First-principles data

Ru3Ga2Ge3 (P-1); DFT-r2SCAN; magnetic moment per atom 0.0 Bohr magnetons per atom
Te (Cmmm); DFT-PBE; magnetic moment per atom 0.0 Bohr magnetons per atom
Sc4ZnGa (P4mm); DFT-r2SCAN; magnetic moment per atom 0.4 Bohr magnetons per atom
Li7CuFe2O10 (P-1); r2SCAN+U (remark: the magnetic order is undecided); magnetic moment per atom 0.1 Bohr magnetons per atom
triclinic Na₄TiO₄ (P1̄, no. 2); DFT-PBE; magnetic moment per atom 0.0 Bohr magnetons per atom
Y2Co15Ni2 (R-3m); DFT-r2SCAN; magnetic moment per atom 1.4 Bohr magnetons per atom
hexagonal GdCoIr₂B₂ (P6/mmm, no. 191); DFT-r2SCAN; magnetic moment per atom 1.1 Bohr magnetons per atom
trigonal MnCr₂O₈ (P3̄, no. 147); r2SCAN+rVV10 (remark: the magnetic order is undecided); magnetic moment per atom 0.3 Bohr magnetons per atom